First-principles data

Sc3Zr [P4/mmm]; PET-OMAD-S (machine-learned potential); Hill shear modulus 25.37 GPa; Hill-averaged Young's modulus 66.35 GPa; elastic stiffness coefficient c11 100.4 GPa; elastic stiffness coefficient c12 25.24 GPa; elastic stiffness coefficient c13 45.97 GPa; elastic stiffness coefficient c33 82.09 GPa